Simulation summary

Within r²SCAN+U, monoclinic Sr2Ti6O13 (C2/m) is found to have a shear modulus of 62 GPa and a Young's modulus of 161 GPa.
cubic CdZn3Se4 (P-43m) was studied in DFT-r2SCAN, where its shear modulus equals 25 GPa and its Young's modulus equals 65 GPa.